The reaction O-AlMe2* + glycol → O-AlMe(OCH2CH2OH)* + CH4 (co-reactant's ligand exchange; following O-H* + AlMe3 → O-AlMe2* + CH4; the grafted Al is bonded to one O and one OH of the surface) on (101)-oriented alpha-cristobalite SiO2 with a silanol number of 4.9 OH/nm2 (all single silanols) (in-plane supercell area of 1.63 nm²) was studied in HSE06-D3(BJ)//r2SCAN+rVV10 with a ωB97M-V cluster correction (remark: not checked against measurements), where its ΔE from infinitely separated reactants to infinitely separated products equals -1.62 eV, its E(adsorbed products before desorption) − E(separated reactants) equals -1.75 eV and its E_des of the gas-phase product equals 0.13 eV. the reaction Hf(NH3)CpCl2* → Hf(NH2)CpCl2* + H* on Hf/N-terminated HfN(100) was studied in rev-vdW-DF2 (remark: this method puts whole depositions too far uphill), where its ΔrE for separately adsorbed species equals -1.75 eV. Within RPBE//rev-vdW-DF2, the reaction SiH2F2* → SiH2F* + F* on Si/Ti-terminated Ti5Si3(0001) (remark: not checked against measurements; the program warned about an electronic state) is found to have a ΔrE for separately adsorbed species of -0.82 eV. the reaction BCl3* → BCl2* + Cl* on Rh(100) was studied in optB88-vdW//rev-vdW-DF2 (remark: not checked against measurements), where its ΔrE for separately adsorbed species equals -1.00 eV. Within r2SCAN+rVV10, the reaction Si-O + HCl → Si-Cl + H-O of one molecule with one Si-O bond in borophosphosilicate glass with three B and two P to 14 Si (modelled as Si28B6P4O75) (at one 1.61 Å bond picked as typical, with the attacked Si bonded to 4 O, and the leaving O to 2 Si at an angle of 150° to the bond) (remark: this method missed its lab check on reaction energies; the glass is a bond-switching model) is found to have a reaction energy ΔE referenced to the isolated molecule and the bare glass, negative if favorable of 0.90 eV. Within rev-vdW-DF2, the formation of AlF* and N(CH3)2* from Al(N(CH3)2)F* on the Ni2Al3(10-11) surface terminated by aluminum (remark: this method puts whole depositions too far uphill) is found to have a ΔrE for separately adsorbed species of -0.21 eV. Within optB88-vdW//rev-vdW-DF2, the reaction Ru(chd)* → Ru(cyclo[CH2CHCHCHCHCH])* + H* on Ru(10-15) precovered with 13.3 O per nm² (1.35 nm² cell, chd: 1,3-cyclohexadiene) (remark: this method puts whole depositions too far uphill; the layer rearranges into a higher form than its reference, and a lower one may exist; the search may have missed a lower arrangement of the layer) is found to have a ΔrE for separately adsorbed species of 0.77 eV. The reaction Si-O + CH3OH → Si-OCH3 + H-O of one molecule with one Si-O bond in amorphous phase of La2Si2O7 (at a representative 1.64 Å Si–O bond, with the attacked Si coordinated by 4 O, and the leaving O by 1 Si and 2 La at 86° and 165° to that bond) was studied in r2SCAN+rVV10 (remark: this method missed its lab check on reaction energies; a learned potential made the glass; other bonds change too; the search is unsure in glasses with a metal; the molecule splits at another bond first), where its reaction energy ΔE referenced to the isolated molecule and the bare glass, negative if favorable equals 0.89 eV. Within rev-vdW-DF2//r2SCAN+rVV10, the reaction F* + H* → HF(g) (recombinative desorption) at two top atoms that face each other across a trough (Si-F and Ge-H) on hydrogen-passivated silicon (110) surface outside the reaction site (A = 1.25 nm² per surface cell) (remark: not checked against measurements) is found to have a reaction energy to the separated products of 2.90 eV, an energy change of reaction up to the adsorbed products of 2.52 eV and a desorption energy of the gas-phase product of 0.39 eV. Within RPBE//rev-vdW-DF2, the reaction Co(tmeda)* → Co(CH3N(CH3)CH2CHN(CH3)CH3)* + H* on Co/Si-terminated CoSi2(110) (tmeda: tetramethylethylenediamine) (remark: this method puts whole depositions too far uphill) is found to have a ΔrE for separately adsorbed species of -0.16 eV. *CHCHO + *O → *CHCO + *OH on Ir(100) was studied in RPBE//rev-vdW-DF2 (remark: not checked against measurements), where its ΔrE for separately adsorbed species equals -0.46 eV. Within rev-vdW-DF2, the reaction Al(CH3)2ClI* → Al(CH3)ClI* + CH3* on Al-terminated D0₂₃-ZrAl3(110) (remark: this method puts whole depositions too far uphill) is found to have a ΔrE for separately adsorbed species of -0.44 eV.